Calculated properties

optB88-vdW predicts that tetragonal SnGe2N4 [I-42d] has an alloy formation enthalpy from the I-43d parent compounds Sn3N4 and Ge3N4 of 19.10 meV per atom. MACE-MPA-0 (machine-learned potential) gives tetragonal Sn2GeN4 [I-42d] (remark: doubtful: the cell and its end members may not have kept one structure) an alloy formation enthalpy from the I-43d parent compounds Sn3N4 and Ge3N4 of -22.85 meV per atom.